Calculated properties

Q: What does r2SCAN meta-GGA give for Fr4BiAsSb4 (space group Fmm2)?
A: The formation enthalpy is -0.5 eV atom⁻¹.

Q: What does HSE06 hybrid DFT give for Na₂CoSnO₄ (space group P2/m, No. 10)?
A: The formation enthalpy is -1.7 eV atom⁻¹.

Q: What does r2SCAN meta-GGA give for In₂ZnSnN₄ (space group Pm, No. 6)?
A: The formation enthalpy is -0.1 eV atom⁻¹.

Task: estimate the AM05 result for Zr₂CSb (space group P6₃/mmc, No. 194).
Answer: formation enthalpy -0.9 eV atom⁻¹

Q: What does r2SCAN meta-GGA give for Mo₂N (space group P6₃/mmc, No. 194)?
A: The formation enthalpy is -0.3 eV atom⁻¹.
Experimentally, Mo2N (phase not stated) has a formation enthalpy of -19.5 kcal/mol (298.15 K, combustion calorimetry).

Task: estimate the r2SCAN meta-GGA result for SrCaSn₂Te₂S₂ (space group P2/m, No. 10).
Answer: formation enthalpy -1.1 eV atom⁻¹

Task: estimate the DFT (PBEsol) result for W₂Ru₆AlGa₃ (space group I4mm, No. 107).
Answer: formation enthalpy -0.3 eV atom⁻¹

Q: What does HSE06 hybrid DFT give for LaCd₂SnGe (space group I4mm, No. 107)?
A: The formation enthalpy is -0.4 eV atom⁻¹.

Task: estimate the HSE06 hybrid DFT result for Al₃CuNi₂ (space group Imma, No. 74).
Answer: formation enthalpy -0.4 eV atom⁻¹

Task: estimate the r2SCAN meta-GGA result for ErRh2PtB (space group P4/mmm).
Answer: formation enthalpy -1.0 eV atom⁻¹

Q: What does HSE06 hybrid DFT give for PtAs (space group P-3m1, No. 164) (remark: doubtful: it includes the strain energy of another functional's geometry)?
A: The formation enthalpy is -0.5 eV atom⁻¹.

Q: What does SCAN+rVV10 give for Mg₂ZnTe₃ (space group P-3m1, No. 164)?
A: The formation enthalpy is -0.6 eV atom⁻¹.